First-principles data

With HISS, we obtain for the (110) surface plane of Rh2V3 [I4/mmm, No. 139] (8.3 Å thick film) a D(E) averaged from about 0.2 eV below to about 0.2 eV above EF of 0.774 states/eV per atom.

With PBEsol, we obtain for the (010) surface of HfZr2MoC4 [C2/m] (8.1 Å film) a D(E) averaged from about 0.2 eV below to about 0.2 eV above EF of 0.365 states/eV per atom.

With optB88-vdW, we obtain for IrLa2Ca [R-3m, No. 166] a D(E) averaged from about 0.2 eV below to about 0.2 eV above EF of 1.066 states/eV per atom and an average Fermi velocity of 2.985 10⁵ m/s.

With r²SCAN+rVV10, we obtain for the (010) surface plane of Sn3Ni3Au [Cm, No. 8] (6.0 Å thick film) a D(E) averaged from about 0.2 eV below to about 0.2 eV above EF of 0.630 states/eV per atom.

Calculations on the (110) surface plane of Y2SiS [I41/amd, No. 141] (9.9 Å thick film) with r2SCAN yield a D(E) averaged from about 0.2 eV below to about 0.2 eV above EF of 0.422 states/eV per atom.

With r2SCAN, we obtain for the (100) surface plane of BiZrY [P4/nmm, No. 129] (10.8 Å thick film) a D(E) averaged from about 0.2 eV below to about 0.2 eV above EF of 0.899 states/eV per atom.

Calculations on Ga2CuNi3Zr2 [P3m1, No. 156] with r²SCAN+rVV10 yield a D(E) averaged from about 0.2 eV below to about 0.2 eV above EF of 0.422 states/eV per atom.

Calculations on NiPdGe [P-62m, No. 189] with r²SCAN+rVV10 yield a D(E) averaged from about 0.2 eV below to about 0.2 eV above EF of 0.280 states/eV per atom.